Randomly placed Lu atoms on Al sites in Al2Lu (Fd-3m) (5.9 per 100 lattice sites, or 9% of the Al sites) was studied in PBEsol, where its density equals 7.09 g/cm³ and its volume change relative to the perfect crystal with the same number of lattice sites (uncertainty at least 0.5 percentage points) equals 5.0 %.
Within r²SCAN+rVV10, B-doped wurtzite AlN with B on 8.33% of cation sites ((0001) layer biaxially strained by +3%, one Al44B4N48 quasirandom cell, no configurational averaging) is found to have a density of 3.175 g/cm³, an effective polar phonon wavenumber perpendicular to c of 606 1/cm and an effective polar phonon frequency along the c axis of 589 1/cm.
amorphous CoSi2 (melt-quenched) was studied in PBEsol (remark: not fully relaxed; a learned potential made the glass), where its density equals 4.96 g/cm³ and its volume change from the Fm-3m crystal with as many atoms (uncertain by 0.5 points or more) equals 2.6 %.
Within PBEsol, Al randomly substituted for Nb in Al3Nb (I4/mmm) (D0₂₂ structure, 6.2 defects per 100 lattice sites, i.e. 25% of the Nb sublattice) is found to have a density of 4.11 g/cm³ and a volume change relative to the perfect crystal with the same number of lattice sites (uncertainty at least 0.5 percentage points) of 1.4 %.
t-phase Hf0.5Zr0.5O2 (P42/nmc) with 3.12% Mg (cation-site basis) and 1.56% compensating O vacancies (O-site basis) (polar-phase (111) in-plane lattice, ε_∥ = -2%, this phase in its lowest-energy epitaxial orientation, single quasirandom Zr16Hf15MgO63 supercell) was studied in r²SCAN+rVV10 (remark: the tetragonal cell is distorted, and is tetragonal only on average), where its density equals 8.046 g/cm³ and its ω_eff of the polar phonons equals 254 1/cm.
vitreous Si4O5N2 (from 5 simulation cells, each containing 110 atoms) was studied in r²SCAN+rVV10 (remark: a learned potential made the glass), where its density equals 2.50 g/cm³.
Within r²SCAN+rVV10, t-phase Hf0.5Zr0.5O2 (P42/nmc) with 6.25% Ba (cation-site basis) and 3.12% compensating O vacancies (O-site basis) (fully relaxed, single Hf15Zr15Ba2O62 SQS) (remark: the tetragonal cell is distorted, and is tetragonal only on average) is found to have a density of 8.075 g/cm³ and an ω_eff of the polar phonons of 217 1/cm.
W randomly substituted for Si in WSi2 (I4/mmm) (Si-site fraction 18%, overall site fraction 12.2/100) was studied in PBEsol (remark: a cell changed shape, which a film might not allow), where its density equals 11.8 g/cm³ and its volume change relative to the perfect crystal with the same number of lattice sites (uncertainty at least 0.5 percentage points) equals 4.7 %.
Within r²SCAN+rVV10, monoclinic P21/c Hf0.5Zr0.5O2 with 6.25% cation-site Mn doping and 3.12% of O sites vacant for charge compensation (fully relaxed, single Hf15Zr15Mn2O62 SQS) is found to have a density of 7.708 g/cm³ and an ω_eff of the polar phonons of 345 1/cm.
O atoms randomly occupying interstitial sites in Ru2Al3 (I4/mmm) (12.0 defects per 100 lattice sites) was studied in PBEsol (remark: a cell changed shape, which a film might not allow), where its density equals 6.63 g/cm³ and its volume change relative to the perfect crystal with the same number of lattice sites (uncertainty at least 0.5 percentage points) equals 8.8 %.
Within r²SCAN+rVV10, t-phase Hf0.5Zr0.5O2 (P42/nmc) with 3.12% Ca (cation-site basis) and 1.56% compensating O vacancies (O-site basis) (polar-phase (001) in-plane lattice, ε_∥ = -2%, this phase in its lowest-energy epitaxial orientation, single quasirandom Zr16Hf15CaO63 supercell) is found to have a density of 8.131 g/cm³ and an ω_eff of the polar phonons of 192 1/cm.
Y-doped wurtzite AlN with Y on 16.7% of cation sites ((0001) layer biaxially strained by +1%, one Al40Y8N48 quasirandom cell, no configurational averaging) was studied in r²SCAN+rVV10, where its density equals 3.687 g/cm³, its effective polar phonon wavenumber perpendicular to c equals 587 1/cm and its effective polar phonon frequency along the c axis equals 508 1/cm.
solid Co(C8H12)(C7H7O) (C8H12 has SMILES CC1=C(C)C(C)=C1C, C7H7O has SMILES CC([O-])=C1C=CC=C1) (P-1 phase, molecular solid, 2 formula units in each primitive cell) was studied in rev-vdW-DF2, where its density equals 1.405 g/cm³.
solid Hf(hmds)(C5H5)Cl2 (hypothetical P-1 molecular crystal with 2 formula units in the primitive cell, packing taken from the Ti analog) was studied in rev-vdW-DF2, where its density equals 1.872 g/cm³.
H randomly substituted for N in W2N (I41/amd) (N-site fraction 19%, overall site fraction 6.2/100) was studied in PBEsol, where its density equals 17.9 g/cm³ and its volume change relative to the perfect crystal with the same number of lattice sites (uncertainty at least 0.5 percentage points) equals -1.3 %.
Within PBEsol, randomly distributed Mo vacancies in Mo3Al (Pm-3n) (Mo-site fraction 4%, overall site fraction 3.1/100) is found to have a density of 8.58 g/cm³ and a volume change relative to the perfect crystal with the same number of lattice sites (uncertainty at least 0.5 percentage points) of -0.9 %.
Within r²SCAN+rVV10, tetragonal (P42/nmc) ZrO2 with Y on 3.12% of the cation sites and Nb on 3.12% of the cation sites (stress-free, one quasi-random Zr30YNbO64 cell) is found to have a density of 6.073 g/cm³ and an ω_eff of the polar phonons of 211 1/cm.
Within PBEsol, disorder due to antisite defects in Al3Ni (Pnma) (long-range atomic order 0.75, ordered limit 1, random limit 0) is found to have a density of 3.95 g/cm³ and a volume change relative to the perfect crystal with the same number of lattice sites (uncertainty at least 0.5 percentage points) of 1.9 %.
Within rev-vdW-DF2, solid In(OtBu)3(C2H7N) (C2H7N has SMILES CNC) (molecular lattice, sp. gr. P21/c, primitive-cell Z = 4, hypothetical packing borrowed from the Ga congener, ordered version of a disordered structure) (remark: the real compound may be bridged, and far less volatile) is found to have a density of 1.335 g/cm³ and a lattice parameter along the unique axis of 12.604 angstrom.
Within r²SCAN+rVV10, tetragonal (P42/nmc) HfO2 with B on 12.5% of the cation sites and compensating vacancies on 3.12% of the O sites (stress-free, one quasi-random Hf28B4O62 cell) (remark: the tetragonal cell is distorted, and is tetragonal only on average) is found to have a density of 9.709 g/cm³.
monoclinic P21/c Hf0.5Zr0.5O2 with 6.25% cation-site Sc doping and 1.56% of O sites vacant for charge compensation (polar-phase (111) in-plane lattice, ε_∥ = -2%, this phase in its lowest-energy epitaxial orientation, single quasirandom Hf15Zr15Sc2O63 supercell) was studied in r²SCAN+rVV10 (remark: the monoclinic phase is strongly distorted), where its density equals 7.781 g/cm³ and its ω_eff of the polar phonons equals 310 1/cm.
Sn-substituted Pca2₁ HfO2, 3.12% of cation sites (fully relaxed, single Hf31SnO64 SQS) was studied in r²SCAN+rVV10, where its density equals 10.464 g/cm³ and its ω_eff of the polar phonons equals 311 1/cm.
Within r²SCAN+rVV10, monoclinic Hf0.5Zr0.5O2 of space group P21/c doped with Al (6.25% of cation sites) and Ge (3.12% of cation sites), compensated by vacancies on 1.56% of O sites (fully relaxed, single Zr15Hf14Al2GeO63 SQS) is found to have a density of 7.578 g/cm³ and an ω_eff of the polar phonons of 344 1/cm.
Within r²SCAN+rVV10, wurtzite-structure Al0.75Sc0.25N containing 4.17 at.% magnesium and 4.17 at.% zirconium relative to total cations (fully relaxed, single Al32Sc12Zr2Mg2N48 SQS) is found to have a density of 3.471 g/cm³, an effective polar phonon wavenumber perpendicular to c of 611 1/cm and an effective polar phonon frequency along the c axis of 495 1/cm.